Computed values

Gd3NiAg2 [P4/mmm] by GGA-PBEsol -> D(E) averaged from about 0.2 eV below to about 0.2 eV above E<sub>F</sub> 0.965 states/eV per atom, spin polarization near the Fermi level -10.51 %, Hill shear modulus 23.83 GPa, Hill-averaged Young's modulus 64.55 GPa, C<sub>11</sub> 96.34 GPa, C<sub>12</sub> 59.65 GPa
Sc2BiAs [R-3m] by r2SCAN-L -> D(E) averaged from about 0.2 eV below to about 0.2 eV above E<sub>F</sub> 0.210 states/eV per atom, avg. Fermi velocity v<sub>F</sub> 5.617 10⁵ m/s
Y2AuCu3 [P4mm] by DFT-LDA -> D(E) averaged from about 0.2 eV below to about 0.2 eV above E<sub>F</sub> 0.409 states/eV per atom
La4Hg3Zn [P4/mmm], at 8 GPa by vdW-DF3-opt1 -> D(E) averaged from about 0.2 eV below to about 0.2 eV above E<sub>F</sub> 0.913 states/eV per atom
Ti3ZnC [Pm-3m] by SG4 -> D(E) averaged from about 0.2 eV below to about 0.2 eV above E<sub>F</sub> 0.616 states/eV per atom, Hill shear modulus 116.2 GPa, Hill-averaged Young's modulus 280.8 GPa, C<sub>11</sub> 366.7 GPa, C<sub>12</sub> 57.59 GPa, C<sub>44</sub> 95.82 GPa
cobalt carbodiimide [#194] by HSE06 hybrid DFT -> D(E) averaged from about 0.2 eV below to about 0.2 eV above E<sub>F</sub> 0.266 states/eV per atom
RbVSe<sub>2</sub> [#119] by OFR2 -> D(E) averaged from about 0.2 eV below to about 0.2 eV above E<sub>F</sub> 0.317 states/eV per atom, avg. Fermi velocity v<sub>F</sub> 2.910 10⁵ m/s, spin polarization near the Fermi level 99.98 %, maximum atom-resolved spin moment 1.956 μB
Ca<sub>2</sub>Co<sub>3</sub>Au [#166], +2% biaxial strain in the (10-10) plane by GGA-PBEsol -> D(E) averaged from about 0.2 eV below to about 0.2 eV above E<sub>F</sub> 0.813 states/eV per atom, spin polarization near the Fermi level -57.48 %, maximum atom-resolved spin moment 1.463 μB, strain energy 6.422 meV atom⁻¹, mean biaxial stress (tension positive) 3.118 GPa
Nb4InSiC2 [No. 187] by r2SCAN meta-GGA -> D(E) averaged from about 0.2 eV below to about 0.2 eV above E<sub>F</sub> 0.416 states/eV per atom
ZrTa2 [Fd-3m] by GGA-PBEsol -> D(E) averaged from about 0.2 eV below to about 0.2 eV above E<sub>F</sub> 1.951 states/eV per atom, directionally averaged bare plasma frequency 4.393 eV, bulk resistivity × MFP, directional mean 6.970 10⁻¹⁶ Ω m²
BaPtPb3 [I4mm] by GGA-PBEsol (remark: doubtful) -> D(E) averaged from about 0.2 eV below to about 0.2 eV above E<sub>F</sub> 0.360 states/eV per atom
ScGeSe<sub>3</sub> [#36], +0.5% biaxial strain in the (010) plane by r2SCAN meta-GGA -> D(E) averaged from about 0.2 eV below to about 0.2 eV above E<sub>F</sub> 0.236 states/eV per atom
Pd<sub>3</sub>Zn [#221], -0.75% biaxial strain in the (001) plane by HSE12 -> D(E) averaged from about 0.2 eV below to about 0.2 eV above E<sub>F</sub> 0.653 states/eV per atom, avg. Fermi velocity v<sub>F</sub> 4.987 10⁵ m/s, strain energy -2.230 meV atom⁻¹, mean biaxial stress (tension positive) 1.427 GPa
Ca<sub>3</sub>InO [#221] by LDA+U -> D(E) averaged from about 0.2 eV below to about 0.2 eV above E<sub>F</sub> 0.738 states/eV per atom
L12 MnPt<sub>3</sub> by AM05+SOC -> D(E) averaged from about 0.2 eV below to about 0.2 eV above E<sub>F</sub> 0.862 states/eV per atom, maximum atom-resolved spin moment 3.670 μB, maximum absolute m<sub>orb</sub> over all atomic sites 0.017 μB; vs lab value: ordered moment = 3.6 μB (Cu3Au type, for Mn, 77 K, neutron diffraction and magnetization)
BaAuIn<sub>3</sub> [#107] by r2SCAN meta-GGA -> D(E) averaged from about 0.2 eV below to about 0.2 eV above E<sub>F</sub> 0.377 states/eV per atom, directionally averaged bare plasma frequency 5.229 eV, intraband plasma energy for polarisation parallel to the basal plane 5.513 eV, ħω_p,c 4.610 eV, bulk resistivity × MFP, directional mean 15.98 10⁻¹⁶ Ω m², (ρλ)_ab 14.06 10⁻¹⁶ Ω m²
Nb<sub>2</sub>IrCo<sub>3</sub> [#166], on the lattice of Zr2IrCo3 by r2SCAN+rVV10 -> D(E) averaged from about 0.2 eV below to about 0.2 eV above E<sub>F</sub> 0.874 states/eV per atom, spin polarization near the Fermi level -14.14 %, maximum atom-resolved spin moment 1.772 μB
Sn5Ge2Si3 [Imm2], -2.4% biaxial strain in the (100) plane, other dimensions held by HSE06 hybrid DFT -> D(E) averaged from about 0.2 eV below to about 0.2 eV above E<sub>F</sub> 0.039 states/eV per atom, strain energy 15.70 meV atom⁻¹, mean biaxial stress (tension positive) -3.947 GPa
La2PdAgGe2 [P-6m2] by r2SCAN+SOC -> D(E) averaged from about 0.2 eV below to about 0.2 eV above E<sub>F</sub> 0.513 states/eV per atom
TaW<sub>4</sub> [#166], +2% biaxial strain in the (11-20) plane, other dimensions held by GGA-PBEsol -> D(E) averaged from about 0.2 eV below to about 0.2 eV above E<sub>F</sub> 0.393 states/eV per atom, strain energy 25.32 meV atom⁻¹, mean biaxial stress (tension positive) 12.16 GPa
NiBi2 [C2/m], at 1.5 GPa by HSE06 hybrid DFT -> D(E) averaged from about 0.2 eV below to about 0.2 eV above E<sub>F</sub> 0.360 states/eV per atom
Ge8SiC [Imm2], -3.6% biaxial strain in the (001) plane by vdW-DF-C09 -> D(E) averaged from about 0.2 eV below to about 0.2 eV above E<sub>F</sub> 0.104 states/eV per atom, strain energy 24.38 meV atom⁻¹, mean biaxial stress (tension positive) -5.634 GPa
diyttrium carbide electride by AM05 -> D(E) averaged from about 0.2 eV below to about 0.2 eV above E<sub>F</sub> 0.929 states/eV per atom, avg. Fermi velocity v<sub>F</sub> 2.170 10⁵ m/s
L12 titanium trialuminide, +1.5% shear strain between [110] and [001] by HSE06 hybrid DFT -> D(E) averaged from about 0.2 eV below to about 0.2 eV above E<sub>F</sub> 0.493 states/eV per atom, avg. Fermi velocity v<sub>F</sub> 5.813 10⁵ m/s, strain energy 0.830 meV atom⁻¹, shear stress 1.193 GPa